CdInGaGeN₄ (Pc, no. 7) / DFT-r2SCAN / D_calc 6.69 g cm⁻³ / energy relative to the most stable decomposition products 16 meV per atom / atomisation energy per atom 3.89 eV/atom
PtAu₃ (I4/mmm, no. 139) / DFT-r2SCAN / D_calc 19.30 g cm⁻³ / energy relative to the most stable decomposition products 28 meV per atom / atomisation energy per atom 3.96 eV/atom / electronic density of states at the Fermi level N(E_F) 0.28 per eV per atom
α-USi₂ / DFT-r2SCAN / D_calc 8.71 g cm⁻³ / energy relative to the most stable decomposition products 11 meV per atom / atomisation energy per atom 5.35 eV/atom / electronic density of states at the Fermi level N(E_F) 0.68 per eV per atom; vs experiment: density = 8.98 g/cm³ (body-centred tetragonal, theoretical density)
MgZnSi₂P₄ (Pc, no. 7) / r2SCAN+rVV10 / D_calc 2.82 g cm⁻³ / energy relative to the most stable decomposition products 18 meV per atom / atomisation energy per atom 3.85 eV/atom
NiPdO₃ (C2/m, no. 12) / r2SCAN+U / D_calc 6.30 g cm⁻³ / energy relative to the most stable decomposition products 77 meV per atom
Zr₂O (P3̄1m, no. 162) / DFT-r2SCAN / D_calc 6.91 g cm⁻³ / energy relative to the most stable decomposition products -3 meV per atom / atomisation energy per atom 6.71 eV/atom / electronic density of states at the Fermi level N(E_F) 0.34 per eV per atom
Ca9La6Mg4Ag20Au6Te15 (P4/mmm) / DFT-PBEsol / D_calc 7.44 g cm⁻³ / energy relative to the most stable decomposition products 53 meV per atom / electronic density of states at the Fermi level N(E_F) 0.27 per eV per atom
ScAsS (P4/nmm) / DFT-r2SCAN / D_calc 4.23 g cm⁻³ / energy relative to the most stable decomposition products 161 meV per atom / atomisation energy per atom 4.70 eV/atom / electronic density of states at the Fermi level N(E_F) 0.35 per eV per atom